DFT results

The band of the antisymmetric C-H stretch of CH3 bonded to C (the lower in wavenumber of 2 such; one mode per cell) at the reacting site after the step O-MoCl4* + BEt3 → O-MoEtCl3* + BEt2Cl (earlier: MoCl5 binds at O-H and loses Cl as HCl) on (101) surface of α-cristobalite SiO2 with 4.9 Q³ silanols/nm² (simulation cell of 1.6 nm²) was studied in r2SCAN+rVV10 (remark: the product may have lower forms), where its mean length of the stretching bonds equals 1.096 Å and its Cartesian force constant between the bond's two atoms (along the bond) equals 29.2 eV/Å².